DFT results

1. orthorhombic Rb$_2$KB$_2$Ta$_3$O$_{12}$ in Amm2: PBEsol energy of mixing ΔE$_{mix}$ (reference states: K$_3$B$_2$Ta$_3$O$_{12}$ and Rb$_3$B$_2$Ta$_3$O$_{12}$, both in space group P$\bar{6}$2m) 0.331 meV atom⁻¹